baddeleyite-type hafnium dioxide, Mo(Hf), charge -1, spin 3/2, about C1 symmetry, nucleus: Hf with 7 O at 2.05 to 2.26 Å, 3.38 Å from the atom with the most spin
functional: DFT-HSE06
remark: hardly checked against measurements for such a metal; the isotropic part lacks core polarization
¹⁷⁷Hf HFC principal value A_ii (lowest in magnitude): 3.84 MHz
intermediate-magnitude principal value of the ¹⁷⁷Hf hyperfine tensor: 4.13 MHz
hafnium-177 hyperfine interaction tensor eigenvalue farthest from zero: 4.35 MHz

HfZrO4 in Pc, N on O's site next to a vacancy of O, polar orthorhombic phase, Hf and Zr in alternate (001) planes, charge 0, spin 1/2, on the O site with 1 Hf and 2 Zr at a mean 2.11 Å and the O site with 2 Hf and 2 Zr at a mean 2.19 Å, about C1 symmetry, nucleus: Hf with 5 O at 2.08 to 2.19 Å and 1 N at 2.13 Å, 3.93 Å from the atom with the most spin
functional: DFT-HSE06
remark: the isotropic part lacks core polarization
¹⁷⁷Hf HFC principal value A_ii (lowest in magnitude): 47.7 MHz
intermediate-magnitude principal value of the ¹⁷⁷Hf hyperfine tensor: 49.6 MHz
hafnium-177 hyperfine interaction tensor eigenvalue farthest from zero: 68.9 MHz